Calculated properties

crystal  symmetry  system  functional  shortest distance from S to the nearest S [Å]  shortest distance from S to the nearest Ti [Å]  shortest distance from S to the nearest Si [Å]  shortest distance from Ti to the nearest Ti [Å]  shortest distance from Ti to the nearest Si [Å]  shortest distance from Si to the nearest Si [Å]
orthorhombic TiSi₂  Fddd  random distribution of S on the Si sublattice, 6.2 per 100 lattice sites, or 9% of the Si sites  PBEsol  2.71  2.42  2.43  2.98  2.47  2.39